Relaxed structures from a DFT study of these cases:
- atomic N on the Si/Ti-terminated TiSi(210) surface; axes b < c < a, 1.0 N atoms/nm²
- subsurface interstitial N under the Si/Ti-terminated TiSi(210) surface; axes b < c < a, 1.0 N atoms/nm²
- inward diffusion of N at the Si/Ti-terminated TiSi(210) surface; axes b < c < a, 1.0 N atoms/nm²
- outward diffusion of N at the Si/Ti-terminated TiSi(210) surface; axes b < c < a, 1.0 N atoms/nm²
- the transition state for diffusion of N into the Si/Ti-terminated TiSi(210) surface; axes b < c < a, 1.0 N atoms/nm²

They can include metastable forms, forms that only their symmetry keeps from distorting, and reference structures, such as a clean host or a free molecule. Many lattices were held, and may come from another functional. Learned potentials proposed many of the starting structures, and made any amorphous part.

A slab (1 N, 40 Si and 40 Ti atoms), relaxed in rev-vdW-DF2 with the first 24 atoms held:
81
Lattice="10.9641 0 0 -4.5495 8.8918 0 0 0 24" pbc="T T F"
Si 2.249 3.132 5.5
Si 7.063 4.437 5.5
Si -0.026 7.578 5.5
Si 4.788 8.883 5.5
Ti 0.701 1.08 5.642
Ti 4.493 4.382 5.642
Ti -1.574 5.526 5.642
Ti 2.218 8.828 5.642
Ti 3.853 1.25 6.136
Ti 8.75 2.393 6.136
Ti 1.578 5.696 6.136
Ti 6.475 6.839 6.136
Si 6.18 2.338 6.278
Si 0.03 3.644 6.278
Si 3.905 6.785 6.278
Si -2.245 8.089 6.278
Si -0.157 1.901 7.926
Si 4.657 3.206 7.926
Si -2.432 6.347 7.926
Si 2.382 7.652 7.926
Ti 2.087 3.151 8.068
Ti 6.984 4.295 8.068
Ti -0.188 7.597 8.068
Ti 4.709 8.741 8.068
Ti 1.442 0.029 8.575
Ti 6.351 1.153 8.575
Ti -0.83 4.476 8.572
Ti 4.077 5.598 8.579
Si 3.77 1.115 8.695
Si 8.594 2.406 8.692
Si 1.498 5.557 8.696
Si 6.316 6.852 8.701
Si 8.411 0.678 10.36
Si 2.264 1.978 10.368
Si 6.136 5.124 10.373
Si -0.008 6.423 10.364
Ti -0.31 1.918 10.495
Ti 4.582 3.071 10.508
Ti -2.584 6.364 10.491
Ti 2.318 7.509 10.489
Ti 7.759 3.246 10.956
Ti 1.69 4.388 10.97
Ti 5.471 7.686 10.977
Ti -0.592 8.837 10.965
Si 6.202 1.206 11.145
Si -0.877 4.323 11.137
Si -3.16 8.768 11.14
Si 3.928 5.636 11.16
Si -2.409 5.215 12.75
Si 1.467 8.326 12.73
Si -0.137 0.755 12.759
Si 3.756 3.897 12.813
Ti 8.246 0.686 12.948
Ti 2.197 1.822 12.952
Ti 5.986 5.14 12.977
Ti -0.086 6.27 12.95
Ti -0.717 3.146 13.436
Ti 3.051 6.456 13.441
Ti -3.005 7.602 13.437
Ti 5.352 2.016 13.47
Si 7.665 3.132 13.501
Si 1.539 4.353 13.537
Si -0.733 8.799 13.531
Si 5.377 7.574 13.56
Ti -2.43 5.064 15.246
Ti 1.333 8.36 15.22
Ti -0.186 0.65 15.265
Ti 3.63 3.972 15.409
Si -0.953 7.183 15.444
Si 3.93 8.376 15.44
Si 1.33 2.732 15.461
Si 6.278 3.87 15.462
Ti 2.973 0.833 15.686
Ti 7.883 1.907 15.667
Ti 0.656 5.267 15.669
Ti 5.595 6.32 15.785
Si 5.305 1.752 16.114
Si -0.913 3.166 16.109
Si 2.822 6.412 16.066
Si -3.171 7.659 16.113
N 5.018 4.69 16.528

A slab (1 N, 40 Si and 40 Ti atoms), relaxed in rev-vdW-DF2 with the first 24 atoms held:
81
Lattice="10.9641 0 0 -4.5495 8.8918 0 0 0 24" pbc="T T F"
Si 2.249 3.132 5.5
Si 7.063 4.437 5.5
Si -0.026 7.578 5.5
Si 4.788 8.883 5.5
Ti 0.701 1.08 5.642
Ti 4.493 4.382 5.642
Ti -1.574 5.526 5.642
Ti 2.218 8.828 5.642
Ti 3.853 1.25 6.136
Ti 8.75 2.393 6.136
Ti 1.578 5.696 6.136
Ti 6.475 6.839 6.136
Si 6.18 2.338 6.278
Si 0.03 3.644 6.278
Si 3.905 6.785 6.278
Si -2.245 8.089 6.278
Si -0.157 1.901 7.926
Si 4.657 3.206 7.926
Si -2.432 6.347 7.926
Si 2.382 7.652 7.926
Ti 2.087 3.151 8.068
Ti 6.984 4.295 8.068
Ti -0.188 7.597 8.068
Ti 4.709 8.741 8.068
Ti 1.44 0.031 8.577
Ti 6.349 1.151 8.559
Ti -0.829 4.477 8.584
Ti 4.075 5.595 8.56
Si 3.765 1.114 8.697
Si 8.59 2.41 8.694
Si 1.495 5.557 8.709
Si 6.316 6.853 8.695
Si 8.407 0.685 10.358
Si 2.253 1.985 10.374
Si 6.142 5.123 10.362
Si -0.008 6.429 10.397
Ti -0.317 1.928 10.495
Ti 4.569 3.073 10.492
Ti -2.586 6.374 10.503
Ti 2.316 7.513 10.486
Ti 7.758 3.251 10.969
Ti 1.675 4.399 11.011
Ti 5.467 7.693 10.962
Ti -0.605 8.84 10.974
Si 6.191 1.226 11.11
Si 3.934 5.63 11.111
Si -3.172 8.773 11.145
Si -0.89 4.327 11.152
Si 1.441 8.4 12.69
Si -0.151 0.785 12.761
Si 3.748 3.892 12.768
Si -2.394 5.224 12.781
Ti 8.227 0.703 12.951
Ti 2.194 1.793 12.973
Ti 5.978 5.159 12.953
Ti -0.01 6.259 13.059
Ti 5.317 2.001 13.422
Ti 3.093 6.489 13.356
Ti -3.02 7.599 13.44
Si 7.628 3.144 13.533
Ti -0.739 3.171 13.467
Si 5.372 7.61 13.522
Si 1.551 4.248 13.584
Si -0.745 8.763 13.559
N 1.623 6.245 14.644
Ti 1.293 8.258 15.21
Ti -0.246 0.613 15.271
Ti 3.605 3.794 15.281
Ti -2.503 5.048 15.286
Si 6.173 3.872 15.444
Si 3.897 8.334 15.444
Si 1.274 2.693 15.495
Ti 5.551 6.303 15.609
Si -1.063 7.177 15.562
Ti 2.916 0.808 15.697
Ti 7.837 1.866 15.66
Ti 0.525 5.193 15.844
Si 5.24 1.765 16.083
Si -1.005 3.102 16.14
Si 2.916 6.194 16.119
Si -3.281 7.611 16.123

A slab (1 N, 40 Si and 40 Ti atoms), relaxed in rev-vdW-DF2 with the first 24 atoms held:
81
Lattice="10.9641 0 0 -4.5495 8.8918 0 0 0 24" pbc="T T F"
Si 2.249 3.132 5.5
Si 7.063 4.437 5.5
Si -0.026 7.578 5.5
Si 4.788 8.883 5.5
Ti 0.701 1.08 5.642
Ti 4.493 4.382 5.642
Ti -1.574 5.526 5.642
Ti 2.218 8.828 5.642
Ti 3.853 1.25 6.136
Ti 8.75 2.393 6.136
Ti 1.578 5.696 6.136
Ti 6.475 6.839 6.136
Si 6.18 2.338 6.278
Si 0.03 3.644 6.278
Si 3.905 6.785 6.278
Si -2.245 8.089 6.278
Si -0.157 1.901 7.926
Si 4.657 3.206 7.926
Si -2.432 6.347 7.926
Si 2.382 7.652 7.926
Ti 2.087 3.151 8.068
Ti 6.984 4.295 8.068
Ti -0.188 7.597 8.068
Ti 4.709 8.741 8.068
Ti 1.443 0.038 8.572
Ti 6.352 1.152 8.581
Ti -0.831 4.481 8.554
Ti 4.075 5.595 8.6
Si 3.77 1.117 8.7
Si 8.59 2.407 8.693
Si 6.314 6.853 8.698
Si 1.515 5.545 8.752
Si -0.026 6.45 10.333
Si 8.424 0.681 10.368
Si 2.26 2.025 10.36
Si 6.136 5.128 10.376
Ti -0.309 1.937 10.5
Ti 4.606 3.063 10.493
Ti -2.603 6.387 10.472
Ti 2.321 7.519 10.492
Ti 7.749 3.242 10.972
Ti 5.475 7.69 10.983
Ti -0.587 8.86 10.989
Si 6.218 1.195 11.147
Si -0.931 4.346 11.082
Si -3.169 8.774 11.119
Ti 1.643 4.441 11.233
Si 3.926 5.625 11.183
Si -2.426 5.244 12.732
Si -0.103 0.803 12.78
Si 3.902 3.814 12.809
Ti -0.214 6.42 12.849
Si 1.525 8.334 12.766
Ti 2.312 1.682 12.867
Ti 8.283 0.716 12.964
Ti 6.017 5.164 12.987
Ti -0.599 3.288 13.402
N 1.058 5.137 13.38
Ti -2.977 7.644 13.437
Ti 5.476 1.976 13.493
Ti 2.959 6.315 13.456
Si 5.362 7.596 13.542
Si 7.74 3.173 13.558
Si -0.651 8.827 13.609
Si 1.889 3.728 13.91
Ti -0.111 0.667 15.297
Ti -2.394 5.128 15.252
Ti 1.42 8.382 15.294
Ti 3.791 3.877 15.426
Si 6.333 3.921 15.494
Ti 0.769 5.277 15.479
Si -0.868 7.191 15.469
Si 4.007 8.365 15.468
Ti 7.995 1.913 15.685
Ti 5.695 6.364 15.677
Ti 3.062 0.835 15.757
Si 1.448 2.734 16.03
Si -0.843 3.253 16.085
Si 3.036 6.273 16.11
Si -3.111 7.651 16.109
Si 5.392 1.821 16.17
